Computed values

regular O atom (as a self-trapping site) near the interface of amorphous HfO2 on amorphous In3GaZn2O8, 5.3 Å into the amorphous HfO2 from interface 2, at a site bonded to 2 Hf / r2SCAN (remark: one site in one model; one charge is only metastable; the glass itself may hold the carrier; the carrier is trapped on other atoms nearby; the same calculation in HSE06 missed its lab check) / transition level above valence band of amorphous In3GaZn2O8 (+1/0) -0.04 eV
an O vacancy near the interface of amorphous Al2O3 on amorphous In3GaZn2O8, 3.2 Å into the amorphous Al2O3 from interface 2, at a site bonded to 3 Al / HSE06 (remark: one site in one model; one charge is only metastable; this method missed its lab check) / transition level above valence band of amorphous In3GaZn2O8 (+1/0) 2.77 eV / transition level below conduction band of amorphous In3GaZn2O8 (+1/0) -0.51 eV / transition level above valence band of amorphous Al2O3 (+1/0) 3.13 eV / transition level below conduction band of amorphous Al2O3 (+1/0) 2.31 eV